Calculated properties

With GLLB-SC, we obtain for CdMg2I6 (C2/m) (under 8 GPa) a hole effective mass (harmonic mean over directions) of 0.715 m0.

With PBEsol, we obtain for HfSrGe2O6 (F-43m) (remark: doubtful) a hole effective mass (harmonic mean over directions) of 1.312 m0.

With r2SCAN, we obtain for ScLiK2Br6 (P4/mcc) (remark: doubtful) a hole effective mass (harmonic mean over directions) of 5.612 m0.

With rev-vdW-DF2, we obtain for CN2OSe2 (P212121) (at 2 GPa) a hole effective mass (harmonic mean over directions) of 2.209 m0.

With PBEsol, we obtain for TaScSr2O6 (P4/mmm) (remark: doubtful) a hole effective mass (harmonic mean over directions) of 1.432 m0.

With PBEsol, we obtain for Nb2S5 (Pnma) (remark: doubtful) a hole effective mass (harmonic mean over directions) of 1.332 m0.

With AK13, we obtain for C3H6MoN2O6 (P21/m) (at 4.5 GPa) (remark: doubtful) a hole effective mass (harmonic mean over directions) of 4.501 m0.

With PBEsol, we obtain for BiInKCs (R3m) a hole effective mass (harmonic mean over directions) of 0.630 m0, a Hill-averaged shear modulus G_H of 4.90 GPa, a Hill-averaged Young's modulus of 12.69 GPa, an elastic tensor component C11 of 15.83 GPa and an elastic tensor component C12 of 9.62 GPa.

Calculations on Si3TeO8 (C2) with r2SCAN (remark: doubtful) yield a hole effective mass (harmonic mean over directions) of 2.655 m0.

Calculations on Cu2TlCsBr4 (I222) with r2SCAN yield a hole effective mass (harmonic mean over directions) of 2.649 m0.

With r2SCAN, we obtain for GaNiInF6 (P312) (remark: doubtful: two programs disagree under PBEsol) a hole effective mass (harmonic mean over directions) of 1.497 m0.

With TASK, we obtain for AgCd2GaS4 (Pmn21) (-4.5% biaxial strain in the (001) plane, other dimensions held) a hole effective mass (harmonic mean over directions) of 0.652 m0.

With PBEsol, we obtain for tetragonal scheelite BiVO4 (I41/a) (+1.6% biaxial strain in the (001) plane, other dimensions held) a hole effective mass (harmonic mean over directions) of 1.172 m0, a strain energy of 6.378 meV/atom and an average in-plane stress (tensile positive) of 4.877 GPa.

Calculations on ZrHfMg2N4 (P2/m) with r2SCAN yield a hole effective mass (harmonic mean over directions) of 0.482 m0.

With r2SCAN+rVV10, we obtain for bismuthinite (Bi2S3) (Pnma) (biaxially strained by +1.5% in the (100) plane) a hole effective mass (harmonic mean over directions) of 1.641 m0.

Calculations on InYCl6 (C2/c) with rev-vdW-DF2 (remark: doubtful) yield a hole effective mass (harmonic mean over directions) of 1.993 m0.

With r2SCAN, we obtain for Ag2CaS2 (P-3m1) a hole effective mass (harmonic mean over directions) of 0.485 m0 and a median energy of optical transitions of 5.701 eV.

With PBEsol, we obtain for a 2D sheet of Sb4SSeTe4 (-2% uniaxial strain along the shortest lattice vector) a hole effective mass (harmonic mean over directions) of 0.271 m0, a strain energy of 2.250 meV/atom and a σ_2D (uniaxial, tensile positive) of -1.224 N/m.

With PBEsol, we obtain for Mg3Zn3Se5Te (P3m1) a hole effective mass (harmonic mean over directions) of 0.310 m0 and a median energy of optical transitions of 5.253 eV.

Calculations on C2As2F12N2Te4 (P21/c) with rVV10 (remark: doubtful) yield a hole effective mass (harmonic mean over directions) of 3.242 m0.

With PBEsol, we obtain for LuYO3 (Pnma) a hole effective mass (harmonic mean over directions) of 0.960 m0.

Calculations on BiCaAsO6 (P312) with PBEsol yield a hole effective mass (harmonic mean over directions) of 3.756 m0.

Calculations on CoPtF6 (P-31c) with HSE06 (remark: doubtful) yield a hole effective mass (harmonic mean over directions) of 6.839 m0.

With TM, we obtain for 2H-WTe2 (under 3 GPa) (remark: doubtful) a hole effective mass (harmonic mean over directions) of 1.162 m0.